Computed values

An O atom (neighbours In at 2.05 Å (which has 5 O), In at 2.11 Å (5 O), In at 2.14 Å (4 O); 3.02 Å from the defect) at an O vacancy (charge 0; the missing O was bonded to 1 In and 2 Ga; nearest metals In at 1.6 Å, Ga at 1.7 Å, Ga at 2.9 Å, In at 3.1 Å and Zn at 3.4 Å) in a-InGaZnO (In:Ga:Zn = 1:2:1) was studied in r2SCAN (remark: not checked against measurements; a learned potential made the glass; includes a lasting rearrangement of the glass; with the core hole its sign may differ), where its O 1s binding energy shift without final-state effects, relative to the O average in the defect-free film equals -0.70 eV and its O 1s binding energy shift in the initial-state approximation, relative to the same atom without the defect equals -0.56 eV. Within r²SCAN+rVV10, wurtzite GaN with Y on 33.3% of the cation sites (stress-free, one quasi-random Ga32Y16N48 cell) (remark: not checked against measurements) is found to have an electromechanical coupling coefficient k_t² of 11.0 %. Within LAK on r²SCAN geometries, an In atom (bonded to 5 O; to 4 O without the defect; 2.61 Å from the defect) at an O vacancy holding two H (charge +2; as one H on metal and a hydroxyl; the missing O was bonded to 3 In and 1 Zn; nearest metals In at 2.1 Å, In at 2.1 Å, In at 2.6 Å, Zn at 2.7 Å and Ga at 3.2 Å) in a-InGaZnO4 (cooling rate 3 K/ps) (remark: such values missed their lab check, which had only other elements; a learned potential made the glass) is found to have a ¹¹⁵In NMR quadrupolar coupling parameter C_Q of -352 MHz. A Zn atom (bonded to 4 O; 3.74 Å from the defect) at an O vacancy holding one H (charge +1; as H on metal; the missing O was bonded to 1 In, 1 Ga and 1 Zn; nearest metals Ga at 1.8 Å, Zn at 2.0 Å, In at 2.5 Å, Zn at 3.3 Å and In at 3.8 Å) in amorphous In-Ga-Zn oxide (In:Ga:Zn = 5:1:6) was studied in HSE06 on r²SCAN geometries (remark: such values missed their lab check; a learned potential made the glass), where its ⁶⁷Zn quadrupolar coupling constant C_Q equals 38.8 MHz. An O atom (bonded to 2 In and 2 Ga at 1.94 to 2.22 Å) in a-InGaZnO (In:Ga:Zn = 4:2:3) (pristine structure from quench run 1) was studied in r2SCAN (remark: such values missed their lab check; a learned potential made the glass), where its ¹⁷O quadrupole coupling C_Q (eQV_zz/h) equals 2.88 MHz and its asymmetry η_Q of the quadrupole coupling tensor equals 0.42. a single Ta dopant replacing a host atom 2.2 Å under the Nb(110) surface was studied in BEEF-vdW on rescaled rev-vdW-DF2 geometries (remark: the same calculation in rev-vdW-DF2 missed its lab check on pure metals), where its substitution energy E_sub (Ta on the Nb site, elemental solid reference states) equals -0.04 eV and its segregation energy relative to the equivalent site 4.6 Å below the surface (negative if this site is favored) equals -0.02 eV. Within r²SCAN+rVV10, the polar Pca2₁ phase of ZrO2 with 6.25 cat.% Ge (coherent with the (111) plane of the polar phase at +2% biaxial strain, in its own most stable orientation, one SQS supercell (Zr30Ge2O64)) (remark: not checked against measurements; the polar phase is strongly distorted; the best-oriented polar phase is strongly distorted) is found to have a ΔE relative to the polar Pca2_1 film of 0.0 meV per formula unit. Within r²SCAN+rVV10, an isolated slab with 6 metal-atom layers built from bulk P42/nmc ZrO2 in the (110) orientation (indexed with a = 3.6 Å, b = 3.6 Å, c = 5.2 Å, clean slab biaxially strained by -3%) (remark: this method missed its lab check; it may have no barrier to the lower form; only metastable) is found to have a surface relaxation of the metal-layer spacing d_1,2 compared with the bulk crystal (first layer outermost, mean of both surfaces) of 3.0 %, a surface relaxation of the metal-layer spacing d_2,3 compared with the bulk crystal (first layer outermost, mean of both surfaces) of 1.1 % and a surface relaxation of the metal-layer spacing d_3,4 compared with the bulk crystal (first layer outermost, mean of both surfaces) of 0.6 %. Within rev-vdW-DF2//r²SCAN+rVV10, the reaction Mg* + Hhfac(g) → Mg(hfac)* + H* (on O) at a top Mg atom (originally bonded to 5 O) on clean MgO(100) (surface area of 1.41 nm² per cell) (remark: not checked against measurements) is found to have a reaction energy of the ligand's uptake of -1.67 eV. Within scalar-relativistic CCSD(T), the Y–Y pair (neutral atoms, isolated) (lowest-energy state found, with respect to the isolated atoms) (remark: not checked against measurements) is found to have a potential energy of interaction with the atoms 1 Å apart of 207.5 eV, a potential energy of interaction with the atoms 1.1 Å apart of 138.5 eV, a potential energy of interaction with the atoms 1.2 Å apart of 92.75 eV, a potential energy of interaction with the atoms 1.3 Å apart of 62.10 eV, a potential energy of interaction with the atoms 1.4 Å apart of 41.86 eV and a potential energy of interaction with the atoms 1.5 Å apart of 28.24 eV. The reaction Al* + 3 F* + 3 CH4(g) → Al vacancy + Al(CH3)3(g) + 3 HF(g) at a top Al atom (originally bonded to 4 F and 2 O) on non-crystalline AlOF (restructured surface, 1.39 nm² supercell) was studied in rev-vdW-DF2//r²SCAN+rVV10 (remark: r2SCAN+rVV10 missed its lab check on which materials etch; one site of one small amorphous model), where its overall ΔE per removed atom equals 10.40 eV. Substitutional N on the O site neighboring substitutional N on the O site in monoclinic gallium sesquioxide (charge +1, spin 1/2, on the O site with 3 Ga at a mean 1.87 Å and the O site with 3 Ga at a mean 1.87 Å, about C2h symmetry, nucleus: Ga with 4 O at 1.83 to 1.86 Å, 4.16 Å from the atom with the most spin, mean of 4 alike) was studied in DD-PBE0 on HSE06 geometries (remark: this charge is never the stable one; the isotropic part lacks core polarization), where its ⁶⁹Ga isotropic hyperfine coupling equals -2.59 MHz and its Ga-69 dipolar hyperfine constant A_dip (A∥ = A_iso + 2A_dip) equals 0.19 MHz. Within transition-state theory on optB88-vdW//r²SCAN+rVV10, bis(tert-butylimido)bis(dimethylamido)molybdenum adsorbed on Mo native oxide, modeled as a-MoO3 with 4.1 OH/nm² (at a gas pressure of 10 Pa, in a 1.46 nm² simulation cell) (remark: not checked against measurements; an electron probably moves on adsorption; its electronic state is in doubt; one patch of a glass that a learned potential made; the adsorbed molecule is an ion) is found to have a log10 of the equilibrium fractional coverage by the intact molecule at 250 °C, ignoring reactions of -0.3. LaPd2Ga2 [P4/nmm] (r2SCAN structure) was studied in LAK + Boltzmann transport with a constant mean free path (remark: not checked against measurements; a lower, magnetic state may exist), where its three-axis average of the transverse orbital MR at a field-mean free path product of 100 T nm equals 3.2 %, its three-axis average of the transverse orbital MR at a field-mean free path product of 1000 T nm equals 75 %, its longitudinal orbital magnetoresistance Δρ/ρ at Bℓ = 100 T nm, averaged over three axes equals 1.5 % and its longitudinal orbital magnetoresistance Δρ/ρ at Bℓ = 1000 T nm, averaged over three axes equals 23 %. Within r²SCAN+rVV10//rev-vdW-DF2, CH2CHCH2 adsorbed on Ru(0001) (remark: the same calculation in rev-vdW-DF2 missed its lab check) is found to have a formation energy w.r.t. CH4(g) + H2(g) of 1.69 eV. Within r²SCAN+rVV10, the reaction SiH2* → SiH* + H* (decomposition of an adsorbed fragment; the group's H moves to a surface Si atom that is two bonds from its site) bridging the two atoms of one dimer (Si and Si) on otherwise clean Si(001)-2×1, strained by −1.5% in its plane (2.29 nm² cell) is found to have a ZPE correction to the barrier of -0.10 eV. Substitutional Re on the Si site in β-trisilicon tetranitride (lowest-energy configuration for each charge state) was studied in r2SCAN (remark: the supercell may bias an open shell's anisotropy; not checked against measurements), where its lowest principal value of the defect elastic dipole, q = +1, Fermi energy at the valence-band maximum (expansion positive) equals 5.4 eV, its intermediate principal component of the defect elastic dipole in charge state +1, Fermi energy at the valence-band maximum, positive for a defect that expands the host equals 14.9 eV and its maximum eigenvalue of the elastic dipole tensor P_ij for q = +1 and E_F = E_VBM (positive = expansive) equals 15.4 eV. an isolated pair of neutral Sb and Pt atoms (lowest electronic state found, relative to the separate atoms) was studied in scalar-relativistic ωB97M-V (remark: not checked against measurements), where its potential energy of interaction with the atoms 0.4 Å apart equals 8594.0 eV, its potential energy of interaction with the atoms 0.45 Å apart equals 5983.4 eV, its potential energy of interaction with the atoms 0.5 Å apart equals 4312.0 eV, its potential energy of interaction with the atoms 0.6 Å apart equals 2402.8 eV, its potential energy of interaction with the atoms 0.7 Å apart equals 1385.7 eV and its potential energy of interaction with the atoms 0.8 Å apart equals 821.5 eV. Within HSE06 ΔSCF on r²SCAN geometries, substitutional Zr on the Si site neighboring interstitial Na in alpha-quartz silicon(IV) oxide [#154] (charge +1, atom: O with 1 Si at 1.62 Å, 1 Zr at 1.98 Å and 1 Na at 2.37 Å, 2.0 Å from the defect) (remark: such values missed their lab check) is found to have an O 1s binding energy shift with respect to the pristine bulk of 0.19 eV. the bond scission of adsorbed CH3C(N)NC(CH2)CH2O that gives CH3C(N)NC(CH2)CHO* and H* on copper (111) was studied in optB88-vdW//rev-vdW-DF2 (remark: the same calculation in rev-vdW-DF2 missed its lab check), where its activation energy from the adsorbed reactant equals 0.97 eV. Within ωB97M-V/SMD//B3LYP-D4, Si-H bond cleavage in SiH2(GeH3)-H (SiGe cluster model) by aqueous HF2⁻ (3 additional explicit H₂O, etchant at 1 mol L⁻¹, associative reaction path) (remark: this method missed its lab check) is found to have a ΔG‡ component at 25 °C from the electronic energy in vacuum of -19.2 kJ/mol, a continuum solvation contribution to the Gibbs energy of activation at 25 °C of 45.5 kJ/mol, a ZPE correction to the activation free energy at 25 °C of 0.6 kJ/mol, a thermal contribution to the activation enthalpy (excluding zero-point energy) at 25 °C of 1.9 kJ/mol and an entropy correction (-TΔS) to the Gibbs activation energy at 25 °C of 44.3 kJ/mol. the transition-state structure for vapor-phase formation of Mo(OC6H5)F5 and HF from MoF6 and C6H5OH (singlet path; second reactant: a molecular model of a phenolic hydroxyl; surface modeled: an oxidised carbon mask, or a resist) was studied in ωB97X-D3(BJ), where its distance between the H and F atoms of the bond being made equals 1.08 angstrom and its Mayer bond order of the incipient H···F bond equals 0.60. Si-H bond cleavage in SiH(SiH3)2-H (Si cluster model) by aqueous F⁻ (3 additional explicit H₂O, etchant at 1 mol L⁻¹, associative reaction path) was studied in ωB97M-V/SMD//B3LYP-D4 (remark: this method missed its lab check), where its ΔG‡ component at 25 °C from the electronic energy in vacuum equals 5.8 kJ/mol, its continuum solvation contribution to the Gibbs energy of activation at 25 °C equals 58.6 kJ/mol, its ZPE correction to the activation free energy at 25 °C equals 0.9 kJ/mol, its thermal contribution to the activation enthalpy (excluding zero-point energy) at 25 °C equals -1.3 kJ/mol and its entropy correction (-TΔS) to the Gibbs activation energy at 25 °C equals 53.5 kJ/mol. Platinum replacing molybdenum at the pure edge (1/2)⟨111⟩ dislocation in molybdenum [#229] (b = 1/2⟨111⟩, line direction ⟨112⟩, slip plane (110), defect spacing of 7.7 Å along the line) was studied in PBEsol, where its nearest-neighbor distance of Pt in the bulk equals 2.77 angstrom and its q_Löwdin(Pt), bulk equals 0.33 e. Within ωB97X-D3(BJ), gaseous ZrF4(NCMe)⁻ (doublet, anion of: (acetonitrile)tetrafluorozirconium) is found to have a shortest centre–ligand Zr–F bond distance of 1.954 angstrom, a maximum centre-to-ligand Zr–F distance of 1.982 angstrom, a d(Zr–N) of 2.171 angstrom, a F-Zr-F bond angle (min.) of 89 °, a maximum bond angle θ(F-Zr-F) of 127 ° and a minimum bond angle θ(F–Zr–N) of 87 °. the reaction Zr(CH2)* → Zr* + CH2* on Si-terminated ZrSi2(021) (axes c < a < b) was studied in r²SCAN+rVV10//rev-vdW-DF2 (remark: the same calculation in rev-vdW-DF2 missed its lab check), where its activation energy from the adsorbed reactant equals 0.94 eV. Within r2SCAN, a free-standing 1.33 nm diameter [111] nanowire of RuAl [Pm-3m] (54 atoms per repeat, as Al27Ru27) (remark: this method missed its lab check on elements' work functions; magnetic here, unlike the bulk, perhaps spuriously) is found to have a work function Φ of 4.65 eV. the gas-phase ion-pair formation e⁻ + CH3CHF → CH3CF⁺ + H⁻ + e⁻ (parent molecule: 1-fluoroethyl radical) was studied in CCSD(T)//ωB97X-D3(BJ) (remark: not checked against measurements), where its 0 K thermochemical threshold energy equals 12.02 eV. Within LAK on r²SCAN geometries, an O atom (bonded to 3 Zn; 2.81 Å from the defect) at an O vacancy holding two H (charge 0; as two H on metals; the missing O was bonded to 4 In; nearest metals In at 2.3 Å, In at 2.6 Å, In at 2.6 Å, In at 2.8 Å and Zn at 3.0 Å) in indium zinc oxide (amorphous, 1 In per 2 Zn) (remark: such values missed their lab check; a learned potential made the glass) is found to have a ¹⁷O quadrupole coupling C_Q (eQV_zz/h) of 3.42 MHz. gaseous SnMe2I2 (name: diiododimethyltin) was studied in r²SCAN-D4//ωB97X-D3(BJ) (remark: not checked against measurements), where its ionisation energy (vertical) equals 8.77 eV, its AIE (cation rearranges) equals 8.52 eV and its adiabatic electron affinity equals 1.68 eV. the aqueous reaction H2O + [SiH2(BH3)(SiH2OH)]⁻ → SiH2(OH)2 + [SiH3(BH3)]⁻ (undissociated molecules at 1 mol/L in pure water, no explicit solvent) was studied in ωB97M-V/C-PCM//B3LYP-D4 (remark: checked against only a few measurements), where its Gibbs free energy change for the reaction at 25 °C equals -118.2 kJ/mol. Sn3GaZr5 [#193] (cell and coordinates from the r²SCAN meta-GGA) was studied in PBEsol, where its Sharvin conductance per unit area through the (0001) plane equals 0.485 ×10¹⁵ S/m², its Sharvin conductance per unit area through the (10-10) plane equals 0.234 ×10¹⁵ S/m², its Sharvin conductance per unit area through the (11-20) plane equals 0.236 ×10¹⁵ S/m² and its Sharvin conductance per unit area through the (10-11) plane equals 0.421 ×10¹⁵ S/m².